DFT results

monoclinic Na₃NbO₄ (space group C2/m) by the Bethe-Salpeter equation (on r2SCAN's bands) -> BSE-calculated electron–hole binding energy of the lowest-lying spin-singlet exciton 1.876 eV, singlet–triplet energy gap ΔEST 522.1 meV, lowest bright exciton oscillator strength for optimally polarised light 0.5 per nm³, total oscillator strength of the first bright excitonic transition 0.15 per nm³, E(first non-dark singlet) − E(S1) 102 meV, energy of the first bright exciton relative to the lowest singlet exciton 458 meV